Simulation summary

ilmenite-type ZnTiO$_3$, substitutional Nb impurity at the Ti site, under the most favorable growth conditions for the defect by r2SCAN with HSE06 band edges → formation energy in the +1 charge state with the Fermi level at the valence band maximum -3.25 eV, formation energy in the 0 charge state with the Fermi level at the valence band maximum 0.88 eV, formation energy in the -1 charge state with the Fermi level at the valence band maximum 5.13 eV
Sr$_6$RuIr$_2$O$_{12}$ (C2/m, monoclinic), iridium-193 Mössbauer spectra by r2SCAN meta-GGA → quadrupole splitting (QS) at the Ir site -2.37 mm/s, iridium electric field gradient (V$_{zz}$) -15.4 ×10²¹ V/m², quadrupole asymmetry parameter for iridium 0.04
Cr3Si-type Ta$_3$Pt by r2SCAN meta-GGA → lowest volume plasmon energy E$_p$ 16.47 eV
EuSi$_2$/GaSb(110) interface by r2SCAN meta-GGA → energy per unit interface area 0.08 J m⁻²
ZrIrGe (Pnma), 193Ir Mössbauer spectrum by r2SCAN meta-GGA → quadrupole splitting (QS) at the Ir site -1.37 mm/s, iridium electric field gradient (V$_{zz}$) -8.26 ×10²¹ V/m², quadrupole asymmetry parameter for iridium 0.69
Sr$_3$ZnPdO$_6$ (R$\bar{3}$c, rhombohedral), vacant O site by r2SCAN with HSE06 band edges → number of singly occupied orbitals in the -2 charge state 2
LaIrSi (P4/nmm, tetragonal) by r2SCAN meta-GGA → iridium electric field gradient (V$_{zz}$) -15.8 ×10²¹ V/m², quadrupole asymmetry parameter for iridium 0.00
Cr(BF4)2 (C2/c), at 300 K by r2SCAN+U → c-axis phonon thermal conductivity k$_{ph}$ 1.1 W/mK